Compound & Symmetry & System & Method & Remark & Result \\
\hline
ZrMoSi & Pnma & r2SCAN structure, axes b < a < c & r2SCAN + SOC & - & G/A (ballistic) across (001) 0.339 ×10¹⁵ S/m²; G/A (ballistic) across (100) 0.378 ×10¹⁵ S/m²; G/A (ballistic) across (010) 0.297 ×10¹⁵ S/m²; G/A (ballistic) across (110) 0.312 ×10¹⁵ S/m²; G/A (ballistic) across (101) 0.360 ×10¹⁵ S/m²; G/A (ballistic) across (011) 0.298 ×10¹⁵ S/m² \\
electron-induced heterolytic cleavage ZrF$_{4}$ → ZrF$_{3}$⁺ + F⁻ in the gas phase & - & - & PBE0-D3(BJ)//ωB97X-D3(BJ) & not checked against measurements & reaction threshold energy from thermochemistry at 0 K 11.27 eV \\
Sr-Cu-Ga compound SrCu$_{2}$Ga & R$\bar{3}$m & structure optimized with r2SCAN & HSE06 & - & G/A (ballistic) across (0001) 0.254 ×10¹⁵ S/m²; G/A (ballistic) across (10$\bar{1}$0) 0.754 ×10¹⁵ S/m²; G/A (ballistic) across (11$\bar{2}$0) 0.739 ×10¹⁵ S/m²; G/A (ballistic) across (10$\bar{1}$1) 0.733 ×10¹⁵ S/m² \\
O_i in a-Ga$_{2}$O$_{3}$ & - & site that at defect charge 0 hosts a peroxo group, with two O–Ga bonds of 1.93 and 1.96 Å from one O and two of 2.03 and 2.12 Å from the other & HSE06 (relaxed in HSE06) & a learned potential made the glass; not checked against measurements, and a related check on crystals missed; one site in one model; a lower form of another sort isn't counted & (0/-) charge transition level below the CBM 1.25 eV; (-/2-) charge transition level below the CBM 2.32 eV; (0/-) charge transition level above the VBM 2.20 eV; (-/2-) charge transition level above the VBM 1.13 eV \\
α-cristobalite SiO2(101) with 4.9 single silanols per nm² & - & band of the antisymmetric C-H stretch of CH3 bonded to C (2 modes per cell) at the reacting site after the step O-H* + Ru(EtCp)(dmpd) → O-Ru(EtCp)* + Hdmpd (dmpd = 2,4-dimethylpentadienyl), 1.6 nm² cell & PBEsol & not checked against measurements; the product may have lower forms & absolute IR intensity A per cell (E-field perpendicular to the surface) 2.9 km/mol \\
amorphous In-Ga-Zn oxide (In:Ga:Zn = 1:4:1) & - & H atom (of a hydroxyl; nearest O at 0.989 and 1.72 Å; its O has Ga at 1.86 Å (which has 4 O), Ga at 1.96 Å (5 O)) at interstitial H (charge -1; as a hydroxyl; nearest metals Ga at 2.4 Å, Ga at 2.4 Å, Ga at 2.4 Å, Ga at 2.5 Å and Ga at 2.8 Å) & r2SCAN & such values missed their lab check, which had only other elements; a learned potential made the glass; it may ionize in a larger cell; metals trap two of the electrons, and in HSE06 such forms are almost never as stable as charge +1 & nuclear quadrupole coupling constant C_Q of ²H 0.213 MHz; quadrupole asymmetry parameter η 0.10 \\
In3 cluster on H-terminated Si(111) (one H per top Si atom) & - & most stable 3D or vertical isomer & r2SCAN+rVV10 & - & minimum intra-cluster In-In bond length 2.94 Å; shortest bond length to surface H 2.48 Å; Bader charge transfer from the cluster to the support (positive when the cluster loses electrons) 0.23 e; total Hirshfeld spin moment of the cluster 2.6 μ_B; adhesion energy relative to the free cluster frozen in its supported geometry (positive = bound) 0.52 eV \\
SiH3(NEt2) adsorbed on bare TiN(100) & - & coverage 0.86 per nm², intact & r2SCAN+rVV10 & - & shortest N_ads–Ti_surf bond distance 2.49 Å; shortest H_ads–Ti_surf bond distance 1.98 Å; shortest Si_ads–N_surf bond distance 1.75 Å; largest Si-H bond length change upon adsorption 0.141 Å; largest Si-N bond length change upon adsorption 0.088 Å; largest C-N bond length change upon adsorption 0.026 Å \\